{"formula": "Ru segregated to the Σ17 (530)[001] symmetrical tilt grain boundary in body-centered cubic Mo", "case": "areal solute density 1.15 atoms/nm²", "xc": "DFT (PBEsol)", "remark": "the same calculation in r2SCAN missed its lab check", "impurity segregation energy at its preferred segregation site, relative to its preferred site in bulk molybdenum (negative if bound) [eV]": -1.03}